Calculated properties

1. Li<sub>4</sub>Fe<sub>3</sub>CrO<sub>8</sub> (C222, No. 21): a search for hops corrected in HSE06 (with a learned potential, which alone relaxed some or all structures) HSE06 hybrid-functional diffusion barrier of lithium vacancies along the easiest route 0.87 eV